Calculated properties

KPtGa₄Ge₂ in R-3m by r²SCAN+rVV10 => magnetic moment 0.00 μB per atom
NaSc₆OsI₁₂ in R-3 by r2SCAN (remark: the magnetic order is undecided) => magnetic moment 0.00 μB per atom
Cu₂ZnSnTeSe₃ in Cm by r²SCAN+rVV10 => magnetic moment 0.00 μB per atom
monoclinic tungsten diphosphide by r²SCANh => magnetic moment 0.00 μB per atom